Compound & Case & Method & Mean Ta–O_phosphoryl distance [angstrom] & Mean Ta–O(hydroxo) distance [angstrom] & Number of H-bonds donated by the solute to the outer waters & Number of H-bonds accepted from outer-shell waters \\
\hline
aqueous species Ta(HPO₄)(H₂PO₄)(OH)₃⁻ & octahedral, singlet, ligand bound by 3 phosphoryl O, protonated at phosphoryl O ×3; ligand, in any protonation state: phosphate & B3LYP-D4/C-PCM with 12 explicit outer waters & 2.117 & 1.922 & 4 & 9 \\